DFT results

| formula | space group | system | functional | CBM depth below vacuum [eV] |
|---|---|---|---|---|
| magnesium mercury cadmium telluride (MgHg2CdTe4) | I-42m, tetragonal | (102) slab, terminated by MgHg2CdTe4 over MgHg2CdTe4, from the bulk band edges | r2SCAN+rVV10 | 4.71 |